At the rev-vdW-DF2 level, Mn2AsCl [P4mm] (+2.4% (001) biaxial strain) shows a largest spin moment on one atom of 3.577 μB, an energy relative to the unstrained cell of 2.083 meV/atom and a mean in-plane stress, positive in tension of 0.881 GPa. At the HSEsol level, CuSnF6 [P-1] shows a largest spin moment on one atom of 0.845 μB.